DFT results

fcc Cu (110)/cubic SrF2 (111) interface by r²SCAN+rVV10 (remark: this method failed a lab check: work of separation) => work of separation 0.661 J/m²
P6222 NbSi2(10-10) on P42/mnm MnF2(100) by r²SCAN+rVV10 (remark: this method failed a lab check: work of separation) => work of separation 1.20 J/m²
hexagonal Pt2B (0001)/hexagonal Co (0001) interface by r²SCAN+rVV10 => work of separation 3.90 J/m², shortest distance across 2.50 Å, contact potential 0.311 eV
hexagonal HfB2 (0001)/orthorhombic Bi2TeO5 (100) interface by r²SCAN+rVV10 (remark: this method failed a lab check: work of separation) => work of separation 3.79 J/m²